{"formula": "Bi2Se2Te", "case": "isolated sheet", "xc": "DFT (r2SCAN)", "remark": "doubtful", "electron affinity χ [eV]": 4.49}
{"formula": "Cr6AlP", "sg": "Pm-3", "case": "chromium-site copper, 1 of 24 replaced", "xc": "PET-OMat-S (machine-learned potential)", "substitutional energy [eV]": 1.56}